formula & space group & case & theory & remark & result \\
\hline
Ta$_2$Nb$_2$VN$_5$ & P$\bar{6}$m2, hexagonal & ε$_{biax}$ = -1.5% in the (0001) plane & r2SCAN & - & density of states within about 0.2 eV of the Fermi level 0.051 states/eV per atom; energy relative to the unstrained cell 12.22 meV/atom; mean in-plane stress, positive in tension -12.49 GPa \\
Lu$_3$PdNi$_2$ & P4/mmm, tetragonal & ε$_{biax}$ = -1% in the (100) plane & PBEsol & - & density of states within about 0.2 eV of the Fermi level 0.588 states/eV per atom; energy relative to the unstrained cell 1.779 meV/atom; mean in-plane stress, positive in tension -1.690 GPa \\
PtCu$_6$ & R$\bar{3}$, rhombohedral & - & PBEsol+SOC & - & density of states within about 0.2 eV of the Fermi level 0.319 states/eV per atom \\
Pb4CGe3 & P3m1 & - & PBEsol & - & density of states within about 0.2 eV of the Fermi level 0.349 states/eV per atom \\
PbHg$_4$SSe$_4$ & R3m, rhombohedral & - & r2SCAN & - & density of states within about 0.2 eV of the Fermi level 0.308 states/eV per atom \\
Ta7In & Cmmm & at 3 GPa & LDA & - & density of states within about 0.2 eV of the Fermi level 0.782 states/eV per atom \\
Ca$_4$Ni$_4$Cd & C2/m, monoclinic & - & LDA & - & density of states within about 0.2 eV of the Fermi level 0.540 states/eV per atom \\
LuCo & Cmcm, orthorhombic & - & PBEsol & - & density of states within about 0.2 eV of the Fermi level 0.898 states/eV per atom; mean Fermi velocity 1.798 10⁵ m/s \\
Np (neptunium) & P4/nmm, tetragonal & - & PBEsol+SOC & - & density of states within about 0.2 eV of the Fermi level 2.352 states/eV per atom; mean Fermi velocity 1.794 10⁵ m/s \\
LaAu4Pb3 & P4/mmm & - & WC & doubtful & density of states within about 0.2 eV of the Fermi level 0.369 states/eV per atom \\
Hf3Sn & Pm-3n & - & vdW-DF3-opt1 & - & density of states within about 0.2 eV of the Fermi level 1.223 states/eV per atom \\
Hf$_2$PdNiSi$_4$ & Pm, monoclinic & - & HSE06 & - & density of states within about 0.2 eV of the Fermi level 0.366 states/eV per atom \\
Hf$_3$Rh$_2$AuAl$_3$ & P$\bar{6}$2m, hexagonal & - & PBEsol & - & density of states within about 0.2 eV of the Fermi level 0.310 states/eV per atom \\
InGa$_3$BAs$_5$ & R3m, rhombohedral & - & WC & - & density of states within about 0.2 eV of the Fermi level 0.030 states/eV per atom \\
Cr$_4$Mo$_3$ & C2/m, monoclinic & - & PBEsol & - & density of states within about 0.2 eV of the Fermi level 0.751 states/eV per atom \\
BaCu$_2$AlS$_4$ & I$\bar{4}$2m, tetragonal & - & AM05 & - & density of states within about 0.2 eV of the Fermi level 0.489 states/eV per atom \\